Simulation summary

Calculations on Ir$_{2}$Ge$_{3}$ [#15] with optB88-vdW (remark: doubtful: it includes the strain energy of another functional's geometry) yield a formation energy per atom of -0.17 eV per atom. With RPA@r²SCAN, we obtain for InCr$_{6}$P [#200] a formation energy per atom of 0.06 eV per atom. Calculations on Ga$_{2}$NiCuZr$_{8}$ [#89] with HSE06 yield a formation energy per atom of -0.31 eV per atom. Calculations on K$_{3}$BrI$_{2}$ [#44] with r2SCAN yield a formation energy per atom of -1.77 eV per atom. Calculations on SnCdGePAs [#1] with PET-MAD-S 1.6 (machine-learned potential) yield a formation energy per atom of -0.07 eV per atom. Calculations on LiCaBN2 [I-4m2] with r²SCAN+rVV10 yield a formation energy per atom of -1.15 eV per atom. Calculations on AuC12F8N5O3 [C2] with r²SCAN+D3(BJ) (remark: doubtful: it includes the strain energy of another functional's geometry) yield a formation energy per atom of -0.44 eV per atom. With PBEsol, we obtain for Cd3STe2 [P3m1] a formation energy per atom of -0.41 eV per atom.